{"compound": "Ti2Fe4SnSi", "space_group": "P4/mmm", "system": "(102) surface", "method": "r2SCAN", "remark": "may be polar", "surface energy [J m-2]": 2.2}
{"compound": "AgBeAlTe3", "space_group": "Cm", "method": "r²SCAN+rVV10", "theoretical density [g/cc]": 5.32, "energy relative to competing phases [meV atom⁻¹]": 30, "energy of cohesion [eV per atom]": 3.44}
{"compound": "marcasite-type RuP₂", "experiment": "density 6.261 g/cm³ (x-ray)", "method": "r2SCAN", "theoretical density [g/cc]": 6.19, "energy relative to competing phases [meV atom⁻¹]": -76, "energy of cohesion [eV per atom]": 5.05}
{"compound": "Li₂MnN", "space_group": "#191", "method": "HSE06", "theoretical electronic band gap [eV]": 0.0}
{"compound": "BeB₁₂H₁₂", "space_group": "#140", "method": "r²SCAN+rVV10", "STH binding energy [eV]": 0.43, "energy of the self-trapped hole level above the valence band maximum [eV]": 1.05}
{"compound": "Ti₃Co₄Be₇Si", "space_group": "#71", "method": "r2SCAN", "bulk elastic modulus [GPa]": 170}
{"compound": "La₅Nd₃O₁₂", "space_group": "#24", "method": "HSE06", "formation energy from the elements [eV per atom]": -3.5}
{"compound": "Zr₂In₂C", "space_group": "#164", "method": "r2SCAN", "surface energy weighted by Wulff facet area fractions [J m-2]": 1.03, "fractional area of the dominant set of symmetry-equivalent faces on the Wulff polyhedron [%]": 45, "flatness of the Wulff polyhedron": 1.57, "particle elongation (Gibbs–Wulff construction)": 1, "ECS sphericity": 0.85, "energy of formation for a particle 5 nanometres in size [eV per atom]": -0.462}